DFT results

Formula & Symmetry & Case & Method & Remark & Result \\
\hline
IrRhNi$_2$Al$_4$ & R$\bar{3}$m & - & PBEsol & - & incompressibility 197 GPa \\
Ag4Zn2TiGeS8 & C2 & on the lattice of Ag4Zn2TiGeSe8 & PBEsol & - & m$_e$* 0.25 m_0 \\
Mg$_2$AlBiO$_6$ & R3 & - & PBEsol & - & formation energy per atom -2.2 eV atom⁻¹ \\
BaLi$_2$O$_2$ & I4$_1$/amd & - & rigid-ion Morse (force field) & - & elastic tensor component C$_{44}$ 14.48 GPa; Poisson's ratio (Hill) 0.323; polycrystalline longitudinal sound velocity 4.486 km/s; transverse sound velocity v$_t$ of the polycrystalline aggregate 2.292 km/s; Debye temperature derived from elastic moduli 301.7 K \\
Cu$_8$In$_2$Sb & C2/m & - & PBEsol & - & formation energy per atom 0.1 eV atom⁻¹ \\
YPt$_2$Ni & P4/mmm & - & r2SCAN & - & magnetization M 0.1 μB per atom \\
GeH3BCl5NSi & P21/m & at 1 GPa & PBEsol+D3 & - & calculated smallest direct gap 5.004 eV \\
MnBi$_2$O$_6$ & P$\bar{3}$1m & - & WC & not the ground state & magnetization M 0.3 μB per atom \\